DFT results

[r²SCAN+rVV10] orthorhombic (Pca2_1) HfO2(001) ferroelectric capacitor with Ti-terminated TiN(111) electrodes at zero bias, 8 cation planes thick, rock-salt TiN strained to fit the film, abrupt single-domain model, polarization counted from cubic fluorite, with 1/2 O removed and 1/2 N added for each outermost cation at its top interface, polarized toward the top interface, at the interface that the polarization points away from (remark: not checked against measurements): number of contacts per unit area between film O and electrode Ti atoms = 22.9 per nm², closest O(film)···Ti(electrode) contact = 2.06 Å, mean contact distance between the film's oxygen and the electrode's titanium atoms = 2.16 Å, number of contacts per unit area between film Hf and electrode Ti atoms = 28.0 per nm², closest Hf(film)···Ti(electrode) contact = 2.90 Å, mean contact distance between the film's hafnium and the electrode's titanium atoms = 3.44 Å
[harmonic transition-state theory on r²SCAN+rVV10//rev-vdW-DF2] the reaction CH2CNH* → CH2CN* + H* on Al/Ru-terminated RuAl(110) (remark: the same calculation in rev-vdW-DF2 missed its lab check on barriers; the slab's lower magnetic state isn't used): log10 of the forward rate coefficient in s⁻¹ at 200 °C = 0.9, log10 of the forward rate coefficient in s⁻¹ at 300 °C = 3.1, log10 of the forward rate coefficient in s⁻¹ at 400 °C = 4.7, log10 of the reverse rate constant in s⁻¹ at 300 °C, per site at unit coverages = 0.1, log10 of the reactive sticking probability at 300 °C = 0.0